{"compound": "CrAmO6", "space_group": "C2", "method": "r2SCAN+rVV10", "magnetic moment [μB per atom]": 0.38}
{"compound": "PtAuTeO6", "space_group": "C2/c", "method": "r2SCAN", "magnetic moment [μB per atom]": 0.00}
{"compound": "URu2Zn20", "space_group": "Fd-3m", "method": "r2SCAN", "magnetic moment [μB per atom]": 0.10}
{"compound": "PbTi4S8", "space_group": "R-3m", "method": "r2SCAN", "magnetic moment [μB per atom]": 0.07}
{"compound": "Hg3UTe2Cl6", "space_group": "P21/c", "method": "r2SCAN+rVV10", "magnetic moment [μB per atom]": 0.17}
{"compound": "Bi2CoTiO6", "space_group": "Pm", "method": "r2SCAN+U", "magnetic moment [μB per atom]": 0.00}
{"compound": "Ca5Ge3F", "space_group": "I4/mcm", "method": "r2SCAN", "magnetic moment [μB per atom]": 0.10}
{"compound": "Co2Ta9S6", "space_group": "P-62m", "method": "r2SCAN", "magnetic moment [μB per atom]": 0.00}
{"compound": "Y2Co2Cu", "space_group": "C2/c", "method": "r2SCAN", "magnetic moment [μB per atom]": 0.00}
{"compound": "ZrTiAg", "space_group": "P4/nmm", "method": "r2SCAN", "magnetic moment [μB per atom]": 0.00}
{"compound": "CsCu2TcI8", "space_group": "C2/m", "method": "r2SCAN+U+rVV10", "magnetic moment [μB per atom]": 0.00}
{"compound": "Na4Sc3CrO8", "space_group": "R-3m", "method": "r2SCAN+U", "magnetic moment [μB per atom]": 0.00}
{"compound": "VFePd2", "space_group": "P4/mmm", "method": "r2SCAN", "magnetic moment [μB per atom]": 0.19}
{"compound": "Ba2MgPtO6", "space_group": "Fm-3m", "method": "r2SCAN", "magnetic moment [μB per atom]": 0.20}
{"compound": "Rb3Pu2O7", "space_group": "I4/mmm", "method": "r2SCAN", "magnetic moment [μB per atom]": 0.00}
{"compound": "LaFeNiSi2", "space_group": "I-4m2", "method": "r2SCAN", "magnetic moment [μB per atom]": 0.00}
{"compound": "C12H14Fe2N4O4S2", "space_group": "P-1", "method": "r2SCAN+rVV10", "magnetic moment [μB per atom]": 0.00}
{"compound": "MnSeAt", "space_group": "Pmmn", "method": "r2SCAN+rVV10", "magnetic moment [μB per atom]": 1.33}
{"compound": "YScMg", "space_group": "Cmcm", "method": "r2SCAN", "magnetic moment [μB per atom]": 0.37}
{"compound": "Ni5V(PO4)6", "space_group": "R3", "method": "r2SCAN+U", "magnetic moment [μB per atom]": 0.00}
{"compound": "KInVCl6", "space_group": "P-31c", "method": "r2SCAN+U+rVV10", "magnetic moment [μB per atom]": 0.00}
{"compound": "sarcopside-type iron(II) orthophosphate", "method": "r2SCAN+U", "magnetic moment [μB per atom]": 0.31}
{"compound": "RbCoH3", "space_group": "P63/mmc", "method": "r2SCAN", "magnetic moment [μB per atom]": 0.00}
{"compound": "CoNi14Al", "space_group": "Amm2", "method": "r2SCAN", "magnetic moment [μB per atom]": 0.67}